Calculated properties

r2SCAN gives Ba-doped polar orthorhombic ZrO₂ (Pca2₁) with Ba on 6.25% of cation sites and charge-compensating vacancies on 3.12% of O sites ((001) layer strained biaxially by +2%, random alloy modelled by a single Zr₃₀Ba₂O₆₂ SQS, no domain walls, long axis as 1 and polarization direction as 3, fluorite taken as the nonpolar reference) (remark: not checked against measurements) a stiffness coefficient C44 of 62 GPa, a stiffness coefficient C55 of 43 GPa and a stiffness coefficient C66 of 38 GPa.
HSE06-D3(BJ)//r2SCAN+rVV10 gives the reaction MoCl5 → MoCl4* + Cl* at a full inhibitor layer of acetylacetone (enol) (bound by Hacac + OH* → C5H7O2* + H2O; 2.8 per nm²) on wurtzite-type CoO(0001) surface with a bridging OH coverage of 5.7 nm⁻² (model of the native oxide of Co) (1.40 nm² of surface per supercell) (remark: not checked against measurements; its electronic state is in doubt; other bonds change too) a reaction energy with the products still adsorbed, referenced to the separated reactants of -2.44 eV.
PBEsol predicts that the band of the Mo-N stretch of N bonded to C and Mo (mixed with the rock of CH3 bonded to C; C-N stretch of N bonded to C and Mo; one mode per cell) at the reacting site after the step O-H* + Mo(NtBu)2(NMe2)2 → O-Mo(NtBu)2(NMe2)* + HNMe2 on α-cristobalite SiO₂(101) surface with 4.9 single silanol groups per nm² (computational cell 1.6 nm² in area) (remark: not checked against measurements; the product may have lower forms; rough, from few k-points) has a sum of the two in-plane components of the infrared intensity per cell of 85 km/mol.
transition-state theory on optB88-vdW//r2SCAN+rVV10 predicts that HfI4 adsorbed on a full inhibitor layer of ethanol (bound by EtOH + OH* → C2H5O* + H2O; 5.9 per nm²), less one molecule per cell, on amorphous HfO₂ surface with an OH density of 6.7 nm⁻² (supercell area 1.19 nm², p_gas = 10 Pa) (remark: not checked against measurements; one patch of a glass that a learned potential made; with estimated vibrations) has a base-10 logarithm of the equilibrium fractional coverage of the intact adsorbate at 250 °C, without reactions of -5.4.